DFT results

1. Fe11O12 in P-1, (20-1) surface: r²SCAN+U H adsorption energy at an anion site -0.68 eV
2. FeTiTaO$_6$(110) slab in P4$_2$nm: r²SCAN+U H adsorption energy at an anion site -1.63 eV
3. pyrophanite (MnTiO$_3$) in R$\bar{3}$, (01$\bar{1}$2) face, on: anion: r²SCAN+U H adsorption energy at an anion site 0.26 eV
4. Y$_2$MoO$_5$(001) slab in Pnma: r²SCAN+U H adsorption energy at an anion site -0.87 eV
5. Ba4CoNbO8 in Cmmm, (010) surface: r2SCAN H adsorption energy at an anion site -1.06 eV
6. Li$_4$Co$_3$Ti$_3$O$_7$(TeO$_6$)(TeO$_3$) in Cm, (010) face: r²SCAN+U H adsorption energy at an anion site -0.74 eV
7. La$_{10}$Bi$_8$O$_{27}$(011) slab in P1, on: anion: r2SCAN H adsorption energy at an anion site -0.27 eV
8. LiMo$_2$O$_4$(010) slab in Imma: r²SCAN+U H adsorption energy at an anion site -0.34 eV
9. Ca$_2$TiWO$_6$(111) slab in P2$_1$/c: r²SCAN+U H adsorption energy at an anion site -0.05 eV
10. AgMnPO$_4$(011) slab in P$\bar{1}$: r²SCAN+U H adsorption energy at an anion site 0.70 eV
11. NaNdFeWO6 in P21, (001) surface: r²SCAN+U H adsorption energy at an anion site 0.10 eV
12. Ga$_4$V$_2$O$_9$(0001) slab in P$\bar{3}$c1: r²SCAN+U H adsorption energy at an anion site 0.14 eV
13. FeTiO$_3$(010) slab in Cc: r²SCAN+U H adsorption energy at an anion site -0.21 eV
14. MnAs$_2$O$_6$(10$\bar{1}$2) slab in P$\bar{3}$1m: r²SCAN+U H adsorption energy at an anion site -0.39 eV
15. alpha-NaFeO2 in R-3m, (10-14) surface: r²SCAN+U H adsorption energy at an anion site -0.36 eV
16. monoclinic Gd$_2$MoO$_6$(42$\bar{1}$) slab, on: anion, u: Mo 0.7: r²SCAN+U with 0.7 eV on Mo H adsorption energy at an anion site -0.87 eV